According to HSE06 hybrid DFT, the (100) face of Pt$_6$Ni$_5$Al [C2/m, #12] (19.4 Å film) (remark: doubtful) has a work function Φ of 4.70 eV.

At the r²SCAN+rVV10 level, B on the Co site in delafossite PdCoO$_2$ (1 in 7) shows a substitution energy E$_{sub}$ of -0.42 eV.

At the HSE06 hybrid DFT level, the (010) face of zirconium germanate [P2$_1$/c, #14] (7.0 Å film) shows an E$_{vac}$ − E$_{CBM}$ of 4.05 eV.

According to MACE-MPA-0 (machine-learned potential), CaLaSi$_2$ [Cmcm, #63] has a V/N of 24.7 Å³ per atom.

According to rVV10, the neutral S vacancy (next to 1 Pt and 2 Sn) in TiSn$_2$PtS$_8$ [P2/m, #10] (24-atom cell, from the pure elements) has a formation energy of 1.58 eV.

At the r2SCAN meta-GGA level, MgLaSc2Pd4 [R-3m] shows a calculated electronic band gap of 0.00 eV.

At the DFT (PBEsol) level, Cu on the Zn site in Mg$_6$IrZn [I4/mmm, #139] (1 in 9) shows a substitution energy E$_{sub}$ of -0.04 eV.

According to PET-OMat-S (machine-learned potential), the neutral Ga vacancy (site 3 of 4) in Ga$_4$Al$_3$AsSb$_6$ [P1, #1] (42-atom cell, from the pure elements) has a formation energy of 2.06 eV.

According to M11, hexagonal InGaO$_3$ has a calculated largest energy gap near the Fermi level of 9.263 eV and a calculated ε(lowest unoccupied) − ε(highest occupied) of 9.263 eV. Measurements on InGaO3 (β-Ga2O3 type, C2/m) find a band gap of 3.3 eV (approximate).

According to r2SCAN meta-GGA, Sb on the Sc site (8-fold site) in Sc$_5$Ge$_3$ [P6$_3$/mcm, #193] (1 in 20) has a lattice constant a of 7.996 Å, a cell length c of 5.849 Å, a doped-site bond distance d$_{avg}$, averaged over the 8 nearest neighbours of 2.957 Å and a change in average atomic volume of 0.611 %.

At the r²SCAN+D3(BJ)-ATM level, C on the O site (site 1 of 2) in trirutile-type magnesium tantalate (1 in 24) shows a total spin moment per cell of 2 μB and a maximum site-projected spin moment of 1.076 μB.

According to HSE06 hybrid DFT, the (100) face of MgPb$_2$SSe$_2$ [Imm2, #44] (6.1 Å film) has an E$_{vac}$ − E$_{CBM}$ of 4.07 eV.